Computed values

r2SCAN+rVV10 predicts that the band of the rock of CH3 bonded to C (mixed with the Si-O stretch of O bonded to Al and Si; the 2nd highest in wavenumber of 5 such; 3 modes per cell) at the reacting site after the step O-SiMe3* + [AlMe2(OiPr)]2 → O-Al2Me3(OiPr)2* + SiMe4 (earlier: SiMe3(NMe2) binds at O-H and loses NMe2 as HNMe2) on Q³ α-cristobalite SiO2(101) surface (4.9 SiOH nm⁻²) (slab model with a cell area of 1.6 nm²) (remark: such values missed their lab check in r2SCAN+rVV10; the product may have lower forms) has a position of the band's lowest-lying mode in the harmonic approximation of 1125 cm^-1 and a highest harmonic normal-mode frequency within the band of 1153 cm^-1.